{"formula": "N2P2Th3", "sg": "I213, #199", "xc": "HSE06", "calculated Eg (direct) [eV]": 0.95}
{"formula": "GaMn2SiTh", "sg": "I4mm, #107", "xc": "r2SCAN", "calculated bandgap energy [eV]": 0.0}